{"compound": "the reaction Ti(cyclo[CCHCHCHCH])(N(CH3)2)3* → Ti(N(CH3)2)3* + cyclo[CCHCHCHCH]* on Si-terminated TiSi(210) (axes b < c < a)", "method": "r2SCAN+rVV10//rev-vdW-DF2", "remark": "this method puts whole depositions too far uphill", "reaction energy for separately adsorbed reactants and products [eV]": -0.56}
{"compound": "rebonded SB step model of otherwise clean Si(001)-(2 × 1)", "system": "reaction Br* + H* → HBr(g) (recombinative desorption) at two neighbouring rebonded atoms at a step's foot (Ge-Br and Ge-H), surface cell area 4.73 nm²", "method": "RPBE//r2SCAN+rVV10", "remark": "not checked against measurements; a structure isn't fully relaxed; the steps were kept buckled, though a level form with spins is lower in some methods", "reaction energy including product desorption [eV]": 1.63}
{"compound": "cyclo[C(CHCH3)CHCHCHCH]* + * → cyclo[C(CHCH2)CHCHCHCH]* + H* on IrAl(110) (Al/Ir-terminated)", "method": "optB88-vdW//rev-vdW-DF2", "remark": "not checked against measurements", "reaction energy for separately adsorbed reactants and products [eV]": -0.31}
{"compound": "non-crystalline Al3O3N", "system": "reaction Al-N + H2O → Al-OH + H-N of one molecule with one Al-N bond, attack at Al with 2 O and 2 N nearest neighbors, breaking a typical 1.78 Å bond to N, which has 4 Al neighbors and bond angles of 94°, 110° and 116° with that bond", "method": "r2SCAN+rVV10", "remark": "this method missed its lab check on reaction energies; a learned potential made the glass; other bonds change too; the search is unsure in glasses with a metal; the attacked bond doesn't fully break", "E(product) − E(empty glass) − E(free molecule) [eV]": 0.63}
{"compound": "splitting of surface-bound WO(N(CH3)2) into surface-bound WO and N(CH3)2 fragments on the (110) face of tungsten", "method": "r2SCAN+rVV10//rev-vdW-DF2", "remark": "this method puts whole depositions too far uphill", "reaction energy for separately adsorbed reactants and products [eV]": 0.86}
{"compound": "dissociation of adsorbed (CH3)3CNH2 into (CH3)3CNH* and H* on Si-terminated t-WSi2(112) (tetragonal)", "method": "r2SCAN+rVV10//rev-vdW-DF2", "remark": "not checked against measurements", "reaction energy for separately adsorbed reactants and products [eV]": -0.47}
{"compound": "transfer of one H atom from adsorbed C6H6 to the Ir(211) surface to leave adsorbed cyclo[CCHCHCHCHCH]", "method": "rev-vdW-DF2", "remark": "not checked against measurements", "reaction energy for separately adsorbed reactants and products [eV]": 0.11}
{"compound": "dissociation of adsorbed SiClI3 into SiI3* and Cl* on Si-terminated t-MoSi2(112) (tetragonal)", "method": "r2SCAN+rVV10//rev-vdW-DF2", "remark": "not checked against measurements; an adsorbate has partly split", "reaction energy for separately adsorbed reactants and products [eV]": -0.58}
{"compound": "amorphous HfO2 with 6.7 OH/nm²", "system": "reaction HfCl4 → HfCl3* + Cl* at a full inhibitor layer of trimethoxy(phenyl)silane (bound by SiPh(OMe)3 + H* → SiC8H11O2* + CH4O; 2.5 per nm²), 1.19 nm² surface unit cell", "method": "ωB97M-V//r2SCAN+rVV10", "remark": "not checked against measurements; one patch of a glass that a learned potential made", "E(adsorbed products) − E(separated reactants) [eV]": 0.13}
{"compound": "amorphous Al2O3 with 7.2 F per nm²", "system": "reaction F* + RuO4 → RuO4F* (bound by one of its O in the place of that F), 1.11 nm² cell", "method": "r2SCAN+rVV10", "remark": "not checked against measurements; one patch of a glass that a learned potential made; the slab has a lower form", "E(adsorbed products) − E(separated reactants) [eV]": -0.24}
{"compound": "surface dissociation step SiClN(CH3)2* + * → SiN(CH3)2* + Cl* on Ni/Si-terminated NiSi(111)", "method": "RPBE//rev-vdW-DF2", "remark": "not checked against measurements; the surface itself rearranges", "reaction energy for separately adsorbed reactants and products [eV]": -0.43}
{"compound": "hydroxylated rutile SnO2(110) with 4.7 terminal OH and 4.7 bridging OH per nm²", "system": "reaction O-H* + O-GaMe2* → (O)2GaMe* + CH4 (later ligand exchange; following O-H* + GaMe3 → O-GaMe2* + CH4; the grafted Ga is bonded to one O and one OH of the surface), surface cell area 1.29 nm²", "method": "r2SCAN+rVV10", "remark": "not checked against measurements; sensitive to the slab's thickness", "reaction energy to separated products at the most favorable site found [eV]": 0.28}
{"compound": "bare C54-TiSi2(001)", "system": "reaction Mo(NMe2)4 → C8H23MoN4* + H* (by C-H scission; Mo(NMe2)4 = tetrakis(dimethylamido)molybdenum), 1.57 nm² cell", "method": "r2SCAN+rVV10", "remark": "not checked against measurements; other bonds change too; the slab has a lower form", "E(adsorbed products) − E(separated reactants) [eV]": -4.02}
{"compound": "Cu native-oxide surrogate, Cu2O(100) with 5.6 bridging OH per square nanometer", "system": "reaction Ru(tmm)(CO)3 → C7H5O3Ru* + H* (by C-H scission; Ru(tmm)(CO)3 = tricarbonyl(trimethylenemethane)ruthenium), 1.43 nm² surface unit cell", "method": "HSE06-D3(BJ)//r2SCAN+rVV10", "remark": "not checked against measurements", "reaction energy from the separated reactants to the adsorbed products, with the surface annealed [eV]": -0.29}
{"compound": "clean Si(001)-2×1, with its top layer of As", "system": "reaction N (adatom) + As (top layer) → N (top layer) + As (adatom) (an adatom's exchange into the top layer), 2.36 nm² cell", "method": "HSE06-D3(BJ)//r2SCAN+rVV10", "remark": "not checked against measurements", "reaction energy (negative = exothermic) [eV]": -1.05}
{"compound": "Co(0001)-mediated conversion of the BOC(CH3)(CHC(CH3)(O)) adsorbate to acetylacetonate and B adspecies", "system": "acac: acetylacetonate", "method": "RPBE//rev-vdW-DF2", "remark": "not checked against measurements", "reaction energy for separately adsorbed reactants and products [eV]": 0.89}
{"compound": "cyclo[CH2CH2CH2CH2CH2CH]* → cyclo[CH2CH2CH2CH2CHCH]* + H* on CsCl-type RuSi(110) with mixed Ru/Si termination", "method": "RPBE//rev-vdW-DF2", "remark": "not checked against measurements", "reaction energy for separately adsorbed reactants and products [eV]": 0.15}
{"compound": "a-Si3N4 with an areal density of 4.3 per nm² for NH2 and 4.3 per nm² for NH", "system": "reaction Hthd → thd* + H* (by O-H scission, opening one of the surface's Si-N bonds; Hthd = 2,2,6,6-tetramethyl-3,5-heptanedione (enol)), 2.33 nm² surface unit cell", "method": "ωB97M-V//r2SCAN+rVV10", "remark": "not checked against measurements; its edge-sharing tetrahedra may be unusually reactive; one patch of a glass that a learned potential made; the slab has a lower form", "E(adsorbed products) − E(separated reactants) [eV]": -0.73}
{"compound": "the reaction H2O* + O* → 2 OH* on Al-terminated Al3Ti(110)", "method": "rev-vdW-DF2", "remark": "not checked against measurements", "reaction energy for separately adsorbed reactants and products [eV]": -0.20}
{"compound": "reaction RhCl(PF3)* → RhCl* + PF3* on Si-terminated MnP-type RhSi(011) (axes b < a < c)", "method": "RPBE//rev-vdW-DF2", "remark": "this method puts whole depositions too far uphill", "reaction energy for separately adsorbed reactants and products [eV]": 0.51}
{"compound": "the reaction CCHCHCHC(C)CHC* + O* → CCHC(C)CHCHCC* + OH* on Ru(0001)", "method": "rev-vdW-DF2", "remark": "not checked against measurements", "reaction energy for separately adsorbed reactants and products [eV]": 0.97}
{"compound": "bare NiAl(110)", "system": "reaction [C6H6N]* + HfCl4 → Cl* + [C6H6N]HfCl3 at a full inhibitor layer of aniline (bound by aniline → C6H6N* + ½ H2; 4.3 per nm²), 0.92 nm² cell", "method": "optB88-vdW//r2SCAN+rVV10", "remark": "not checked against measurements", "reaction energy from the separated reactants to the separated products [eV]": 0.79}
{"compound": "bare Mo(110)", "system": "reaction Mo(MeCp)(CO)2(NO) → O* + C8H7MoNO2* (Mo(MeCp)(CO)2(NO) = dicarbonyl(methylcyclopentadienyl)(nitrosyl)molybdenum) at a full inhibitor layer of acetylacetone (enol) (bound by Hacac → C5H7O2* + ½ H2; 3.3 per nm²), less one molecule per cell,, 1.54 nm² cell", "method": "optB88-vdW//r2SCAN+rVV10", "remark": "not checked against measurements; a spectator ligand has slipped on or left its metal", "E(adsorbed products) − E(separated reactants) [eV]": -3.85}
{"compound": "the reaction HCOOH* → HCO* + OH* on Rh(111) precovered with 6.0 CO per nm²", "system": "1.01 nm² cell", "method": "RPBE//rev-vdW-DF2", "remark": "not checked against measurements", "reaction energy for separately adsorbed reactants and products [eV]": 0.61}
{"compound": "SiClF3(ads) → SiClF2(ads) + F(ads) on Si-terminated IrSi(011) (axes b < a < c)", "method": "r2SCAN+rVV10//rev-vdW-DF2", "remark": "not checked against measurements", "reaction energy for separately adsorbed reactants and products [eV]": -1.67}
{"compound": "non-crystalline Zn2SiO4", "system": "reaction Zn-O + H2O → Zn-OH + H-O of one molecule with one Zn-O bond, one typical site: 1.9 Å bond, attacked Zn with 4 O neighbors, leaving O with 1 Si and 2 Zn neighbors, angles to the bond 113° and 119°", "method": "r2SCAN+rVV10", "remark": "this method missed its lab check on reaction energies; a learned potential made the glass; other bonds change too; the search is unsure in glasses with a metal; the attacked bond doesn't fully break; includes a lasting rearrangement of the glass", "E(product) − E(empty glass) − E(free molecule) [eV]": 0.66}
{"compound": "reaction step Ta(NH2)I2(ad) → Ta(HI)(NH)I(ad) over ε-TaN(10-11) with nitrogen termination", "method": "RPBE//rev-vdW-DF2", "remark": "this method puts whole depositions too far uphill", "reaction energy for separately adsorbed reactants and products [eV]": 1.27}
{"compound": "the reaction Al(C2H5)F* → AlF* + C2H5* on Al-terminated Al3Ta(110)", "method": "optB88-vdW//rev-vdW-DF2", "remark": "this method puts whole depositions too far uphill", "reaction energy for separately adsorbed reactants and products [eV]": 0.78}
{"compound": "cleavage of hydrogen from surface-bound CHCHCHCCH, with CHCCHCHC and H both staying adsorbed, on NbSi2(10-12) terminated by silicon", "method": "r2SCAN+rVV10//rev-vdW-DF2", "remark": "not checked against measurements", "reaction energy for separately adsorbed reactants and products [eV]": -0.04}
{"compound": "HCN(ads) → CN(ads) + H(ads) on Si-terminated PtSi(011) (axes b < a < c)", "method": "RPBE//rev-vdW-DF2", "remark": "not checked against measurements", "reaction energy for separately adsorbed reactants and products [eV]": -0.54}
{"compound": "cleavage of hydrogen from surface-bound CH2CNCH2, with CH2CNCH and H both staying adsorbed, on RuAl(100) terminated by aluminum", "method": "RPBE//rev-vdW-DF2", "remark": "not checked against measurements", "reaction energy for separately adsorbed reactants and products [eV]": 0.80}
{"compound": "α-cristobalite SiO2(101) with a single-silanol surface concentration of 4.9 × 10¹⁴ cm⁻²", "system": "reaction O-AlBr2* + H → O-AlBr* + HBr (ligand's removal by a hydrogen atom; following O-H* + AlBr3 → O-AlBr2* + HBr; the grafted Al is bonded to one O and one OH of the surface), 1.63 nm² surface cell", "method": "rev-vdW-DF2//r2SCAN+rVV10", "remark": "not checked against measurements", "reaction energy from separated reactants to separated products [eV]": 0.63, "reaction energy from isolated reactants to adsorbed products (before desorption) [eV]": 0.30, "energy required to desorb the gaseous product [eV]": 0.33}